Computed values

BaPd4O8 in R-3m, on the lattice of BaNi4O8 by r2SCAN-L (remark: doubtful: a missing or small moment may come from starting with too little spin, or none) => density of states within about 0.4 eV of the Fermi energy 0.662 states/eV per atom
CrV2W in P4mm, no. 99 by DFT-LDA => density of states within about 0.4 eV of the Fermi energy 0.944 states/eV per atom